[r²SCAN] HfAl4GeSb [Amm2]: formation energy = -0.27 eV per atom
[r2SCAN+rVV10] TaCo3CuAs4 [Pm]: formation energy = -0.22 eV per atom